DFT results

ordered Cd0.5Zn0.5Te in P3m1, #156
functional: HSE06@PBE
calculated energy gap: 1.48 eV

Al2CuO4Tl in P-6m2, #187
functional: WC
DOS near EF (about ±0.2 eV): 0.166 states/eV per atom
spin polarization near the Fermi level: -39.22 %
largest atomic spin magnetic moment: 0.142 μB

NiCu2 in I4/mmm, +1.6% biaxial strain in the (001) plane
functional: PET-MAD-S 1.6 (machine-learned potential)
strain-induced change in total energy: 2.409 meV/atom
average in-plane stress (σxx + σyy)/2 (tensile > 0): 2.035 GPa

Hg2PbSSe2 in P-3m1, #164
functional: PBE
remark: without LO-TO splitting
highest optical phonon frequency at Γ: 169 cm^-1

Al2As3GaInSb in Amm2, #38
functional: PW91
direction-averaged hole mass mh (harmonic mean): 0.119 m0

O6RuSr2Ti in P4/mbm, #127
functional: TPSS
DOS near EF (about ±0.4 eV): 0.208 states/eV per atom

GaAsP2, sheet, +1.5% uniaxial strain along a shortest lattice vector, other dimensions held
functional: WC
strain-induced change in total energy: 1.614 meV/atom
σ2D (uniaxial, tensile positive): 1.109 N/m

Cu3PS4 in Pmn21
functional: r2SCAN
remark: doubtful: it includes the strain energy of another functional's geometry
ΔHf: -0.39 eV atom⁻¹

double perovskite Ho2NiO6Ru
functional: PBE+U
lattice parameter a: 5.270 Å
lattice parameter b: 5.714 Å
cell parameter along the c axis: 9.238 Å
β angle of the conventional unit cell: 124.8 °

AgAlTe2 in P-3m1, #164, -1.5% isotropic strain within the (0001) plane
functional: PET-OMat-S (machine-learned potential)
strain-induced change in total energy: 2.908 meV/atom
average in-plane stress (σxx + σyy)/2 (tensile > 0): -1.242 GPa

InP, +2% isotropic strain within the (001) plane
functional: PBEsol
volumetric mass density: 4.710 g/cm³
mean nearest-neighbour distance: 2.557 Å
shortest P–neighbor distance in the first coordination shell: 2.557 Å
distance from phosphorus to the furthest atom in its first coordination sphere: 2.557 Å
strain perpendicular to the (001) plane: -2.279 %
lab value: unstrained InP (zincblende, F-43m): density 4.78 g/cm³

Al2Te3 in Cc, #9
functional: PBEsol
calculated minimum direct band gap: 1.347 eV
lab value: Al2Te3 (hexagonal, P63mc): band gap 2.3 eV